Simulation summary

1. hexagonal MoP [No. 187], calcium-on-molybdenum substitution (Ca$_{\mathrm{Mo}}$): optB86b-vdW on r2SCAN geometries (remark: not checked against measurements) Ca impurity formation energy, referenced to bulk Ca and bulk Mo 1.35 eV
2. cubic Y2O3 [Ia-3], N on O's site next to N on O's site, charge +3, C1 symmetry: PBEsol at r2SCAN's lattice N-N bond distance at the defect site 1.186 Å